Simulation summary

Compound	System	Theory	Remark	C 1s BE (vs. E_vac of the adsorbate-free surface, one-point calibration to experiment) [eV]
HfO2 (amorphous, 6.7 surface OH per nm²)	C atom (bonded to 3 H and C; one of 3 alike) of intact adsorbed tBuNH2, adsorbed at an areal density of 0.84/nm²	HSE06 ΔSCF on r2SCAN+rVV10 geometries	its lab check passed, but had no case like this; one small patch, and a learned potential made the glass	289.56
clean Si(111)(2×2), adatom–rest-atom model	C atom (in CH3; bonded to 3 H, and to Si of the surface) of reacted AlMe3 (split into C2H6Al (on Si) and CH3 (on Si)), adsorbed at an areal density of 0.65/nm²	PBEsol ΔSCF on r2SCAN+rVV10 geometries	its lab check passed, but had no case like this; the real surface's full reconstruction is left out; other products may be lower	288.60